calcium niobium oxynitride (CaNbO$_2$N) [Pmc2$_1$] by r2SCAN meta-GGA -> fixed-lattice temperature coefficient of the bandgap dE_g/dT around 300 K using r2SCAN phonons -0.523 meV/K